We ran harmonic transition-state theory on optB88-vdW//rev-vdW-DF2 on the reaction Ru(C6H6)(chd)* + O* → Ru(chd)* + cyclo[CH(O)CHCHCHCHCH]* on Ru(0001) precovered with 7.5 O per nm² (1.59 nm² cell, chd: 1,3-cyclohexadiene) (remark: the same calculation in rev-vdW-DF2 missed its lab check on clean surfaces' barriers; the path may rise further; only an estimate, as no saddle converged; may be too fast, as any rise to the separated fragments isn't counted) and found that its log10 of the forward reaction rate per site in s⁻¹ at unit coverages and 200 °C is 3.0, its log10 of the forward reaction rate per site in s⁻¹ at unit coverages and 300 °C is 4.6 and its log10 of the forward reaction rate per site in s⁻¹ at unit coverages and 400 °C is 5.6.
We ran harmonic transition-state theory on optB88-vdW//rev-vdW-DF2 on CH₃C(ads) → CH₂C(ads) + H(ads) on the Rh(100) surface (remark: the same calculation in rev-vdW-DF2 missed its lab check on barriers) and found that its log10 of the forward rate coefficient in s⁻¹ at 200 °C is 5.5, its log10 of the forward rate coefficient in s⁻¹ at 300 °C is 6.7, its log10 of the forward rate coefficient in s⁻¹ at 400 °C is 7.6 and its common logarithm of the rate constant of the back reaction in s⁻¹ per site, at 300 °C and unit coverages is 7.9.